Computed values

Compound; Space group; Functional; Result
MnUO4; Imma; r²SCAN+U; "average on-site force constant of Mn 124 N/m; average on-site force constant of U 610 N/m; average on-site force constant of O 159 N/m"
Ba2GeO4; P2_1/m, no. 11; r²SCAN; "average on-site force constant of Ba 99 N/m; average on-site force constant of Ge 586 N/m; average on-site force constant of O 186 N/m"
Be2Ge2AsP3; C2; r²SCAN; "average on-site force constant of Be 143 N/m; average on-site force constant of Ge 225 N/m; average on-site force constant of As 199 N/m; average on-site force constant of P 207 N/m"
Cr4SrSe8; R-3m, no. 166; r²SCAN+rVV10; "average on-site force constant of Sr 62 N/m; average on-site force constant of Cr 133 N/m; average on-site force constant of Se 111 N/m"
monoclinic BiBa2SbO6; -; r²SCAN; "average on-site force constant of Ba 88 N/m; average on-site force constant of Bi 192 N/m; average on-site force constant of Sb 531 N/m; average on-site force constant of O 139 N/m"
GeTe2O6; P2_1/c, no. 14; r²SCAN; "average on-site force constant of Ge 427 N/m; average on-site force constant of Te 472 N/m; average on-site force constant of O 249 N/m"
Cs2PdC2; P-3m1; r²SCAN; "average on-site force constant of Cs 27 N/m; average on-site force constant of Pd 158 N/m; average on-site force constant of C 488 N/m"
Fe3C-type Pd3Si; -; r²SCAN; "average on-site force constant of Pd 135 N/m; average on-site force constant of Si 171 N/m"
AgZnPdF6; C2/c; r²SCAN; "average on-site force constant of Ag 68 N/m; average on-site force constant of Zn 162 N/m; average on-site force constant of Pd 452 N/m; average on-site force constant of F 100 N/m"
Cd2OS; Cm, no. 8; r²SCAN; "average on-site force constant of Cd 115 N/m; average on-site force constant of O 143 N/m; average on-site force constant of S 125 N/m"
Ga5MnLa3O14; P321, no. 150; r²SCAN+U; "average on-site force constant of La 167 N/m; average on-site force constant of Mn 434 N/m; average on-site force constant of Ga 373 N/m; average on-site force constant of O 222 N/m"
KInBr4; Pnna; r²SCAN+rVV10; "average on-site force constant of K 25 N/m; average on-site force constant of In 178 N/m; average on-site force constant of Br 64 N/m"
ordered Ga0.25Al1.75O3; R-3, no. 148; r²SCAN; "average on-site force constant of Ga 335 N/m; average on-site force constant of Al 337 N/m; average on-site force constant of O 296 N/m"
GaTaO4; Pna21; r²SCAN; "average on-site force constant of Ga 250 N/m; average on-site force constant of Ta 505 N/m; average on-site force constant of O 244 N/m"
CdP2O6; C2/c, no. 15; r²SCAN; "average on-site force constant of Cd 150 N/m; average on-site force constant of P 1027 N/m; average on-site force constant of O 386 N/m"
AlCr3C2; P6_3/mmc, no. 194; r²SCAN; "average on-site force constant of Cr 223 N/m; average on-site force constant of Al 100 N/m; average on-site force constant of C 256 N/m"
CaPF7; P-1, no. 2; r²SCAN; "average on-site force constant of Ca 118 N/m; average on-site force constant of P 878 N/m; average on-site force constant of F 215 N/m"
CaIn2P2; P63/mmc; r²SCAN; "average on-site force constant of Ca 68 N/m; average on-site force constant of In 116 N/m; average on-site force constant of P 126 N/m"
PrKSiSe4; P2_1, no. 4; r²SCAN+rVV10; "average on-site force constant of K 23 N/m; average on-site force constant of Pr 111 N/m; average on-site force constant of Si 259 N/m; average on-site force constant of Se 116 N/m"
TaAlO4; C2/m, no. 12; r²SCAN; "average on-site force constant of Al 301 N/m; average on-site force constant of Ta 681 N/m; average on-site force constant of O 286 N/m"
matlockite-type BaIF; P4/nmm, no. 129; r²SCAN+rVV10; "average on-site force constant of Ba 83 N/m; average on-site force constant of I 45 N/m; average on-site force constant of F 52 N/m"
BaSr2Sb2; P-3m1; r²SCAN+rVV10; "average on-site force constant of Ba 43 N/m; average on-site force constant of Sr 63 N/m; average on-site force constant of Sb 66 N/m"
L12 NbZn3; Pm-3m; r²SCAN; "average on-site force constant of Nb 218 N/m; average on-site force constant of Zn 102 N/m"
ScPt2Si; Cmcm; r²SCAN; "average on-site force constant of Sc 119 N/m; average on-site force constant of Pt 155 N/m; average on-site force constant of Si 189 N/m"